Calculated properties

Nb2Pd in I4/mcm, (101) surface, 7.9 Å film by AM05 → workfunction 3.8 eV
scandium nickel aluminum silicide (Sc2NiAl4Si2) in I4/mmm, no. 139, (101) surface, film thickness 7.8 Å by HSE06 → workfunction 4.2 eV
Ta3MoGa2C2 in P3m1, (11-20) surface, 4.6 Å film by vdW-DF3-opt1 → workfunction 4.0 eV
magnesium lanthanum rhodium germanide (MgLaRhGe2) in I-4m2, no. 119, (100) surface, film thickness 8.3 Å by r2SCAN → workfunction 3.3 eV